Computed values

* ScV2B6 (scandium vanadium boride) in No. 194: DFT-PBEsol polycrystalline longitudinal elastic wave velocity v_l 11.22 km s⁻¹, v_t (polycrystal) 7.282 km s⁻¹, Debye characteristic temperature from elastic data 1177 K
* intermetallic Fe2CoPt2Ni3 in No. 47, uniaxial strain ∥ [100]: -2.25%: DFT-PBEsol a 3.521 Å, cell length b 3.692 Å, cell length c 7.299 Å, crystallographic density D_x 12.90 g/cc, mean NN distance 2.533 Å, d_min(Pt–first shell) 2.534 Å
* Cu2MnSiSe4 in I-42m: MACE-MPA-0 (machine-learned potential) E_form -0.36 eV/atom
* intermetallic Zr5Au3 in No. 123: DFT-r2SCAN near-Fermi-level density of states (DOS, window half-width ≈ 0.2 eV) 0.702 states/eV per atom, Voigt–Reuss–Hill shear modulus 38.88 GPa, Young's modulus (Voigt–Reuss–Hill average) 106.1 GPa, C11 178.4 GPa, C12 93.65 GPa, C13 118.4 GPa